Computed values

1. orthorhombic Pt4PdMn3 [#65]: r2SCAN with spin–orbit coupling Pd orbital magnetic moment (spin quantization axis along a) 0.010 Bohr magnetons
2. rhombohedral Fe9Hf2Y [#166]: r2SCAN with spin–orbit coupling orbital moment of Hf for c-axis magnetisation -0.059 Bohr magnetons, Y orbital magnetic moment (spin quantization axis along a) -0.007 Bohr magnetons
3. ScTiCoRh [P4mm]: r2SCAN with spin–orbit coupling Sc orbital magnetic moment (spin quantization axis along a) -0.005 Bohr magnetons, Ti orbital magnetic moment (spin quantization axis along a) -0.011 Bohr magnetons
4. trigonal Cr3SeI6Br [#156]: r2SCAN with spin–orbit coupling orbital moment of Se for c-axis magnetisation 0.010 Bohr magnetons, orbital moment of Br for c-axis magnetisation 0.002 Bohr magnetons, Se orbital magnetic moment (spin quantization axis along a) 0.013 Bohr magnetons, Br orbital magnetic moment (spin quantization axis along a) 0.002 Bohr magnetons